Compound, Case, Functional, Remark, Mixing energy relative to isostructural Bi3SbSe6 and Bi3SbS6 sheets [meV/atom]
Bi6Sb2Se7S5, two-dimensional structure, r2SCAN, doubtful: it includes the strain energy of another functional's geometry, 5.130